Calculated properties

Crystal, System, Method, Remark, XPS chemical shift ΔEb of the In 3d level relative to its mean in the defect-free film [eV]
amorphous form of InGaZnO4, "In atom (with a share of the trapped electrons; neighbours O at 2.17, 2.20, 2.22 and 2.25 Å; nearest metal In at 2.84 Å; 2.03 Å from the defect) at an O vacancy (charge 0; the missing O was bonded to 2 In, 1 Ga and 1 Zn; nearest metals In at 2.0 Å, In at 2.1 Å, Ga at 2.4 Å, Zn at 2.4 Å and In at 3.2 Å)", LAK ΔSCF on r2SCAN geometries, not checked against measurements; a learned potential made the glass, -0.28